Calculated properties

We ran r2SCAN on ScCu$_5$Au$_6$ (space group Cmmm) and found that its resistivity–mean free path product along the worst axis is 12.7 ×10⁻¹⁶ Ω m².
When Sc$_4$CoAu$_3$ (space group P4/mmm) is calculated with r2SCAN, the resistivity–mean free path product along the worst axis is 20.0 ×10⁻¹⁶ Ω m² and the current spin polarisation P is 24 %.
We ran r2SCAN on Ba$_2$Au$_3$GaAl$_4$ (space group P$\bar{4}$m2) and found that its resistivity–mean free path product along the worst axis is 46.5 ×10⁻¹⁶ Ω m².
When Ba$_7$PtAu$_3$ (space group Cm) is calculated with r2SCAN, the resistivity–mean free path product along the worst axis is 51.9 ×10⁻¹⁶ Ω m².
When Pd$_{15}$PtCu$_4$ (space group P4/mmm) is calculated with r2SCAN, the resistivity–mean free path product along the worst axis is 10.2 ×10⁻¹⁶ Ω m² and the current spin polarisation P is 21 %.
We ran r2SCAN on HfPt8Cu2 (space group C2/m) and found that its resistivity–mean free path product along the worst axis is 21.3 ×10⁻¹⁶ Ω m².
We ran r2SCAN on Y$_2$Nb$_3$Si$_4$ (space group P2$_1$/c) and found that its resistivity–mean free path product along the worst axis is 31.8 ×10⁻¹⁶ Ω m².
We ran r2SCAN on Y$_3$CF$_3$ (space group R$\bar{3}$) and found that its resistivity–mean free path product along the worst axis is 66.0 ×10⁻¹⁶ Ω m² and its current spin polarisation P is 25 %.
When Sc8OSe4S3 (space group R-3m) is calculated with r2SCAN, the resistivity–mean free path product along the worst axis is 77.7 ×10⁻¹⁶ Ω m².
We ran r2SCAN on Ta$_3$Cr$_8$Al (space group P3m1) and found that its resistivity–mean free path product along the worst axis is 22.9 ×10⁻¹⁶ Ω m².
When Sr2Ag3Ga5 (space group P-4m2) is calculated with r2SCAN, the resistivity–mean free path product along the worst axis is 32.7 ×10⁻¹⁶ Ω m².
When ZrAlSi (space group Cmcm) is calculated with r2SCAN, the resistivity–mean free path product along the worst axis is 18.2 ×10⁻¹⁶ Ω m².